Simulation summary

According to HSE06 at r²SCAN's lattice, B on the Ga site neighboring Cu on the Ga site in zinc-blende GaAs [F-43m, cubic] (charge state -2, Cs symmetry) has a mean distance from B to 4 As neighbours (for the defect's B, 64-site cell, one k-point) of 2.167 Å.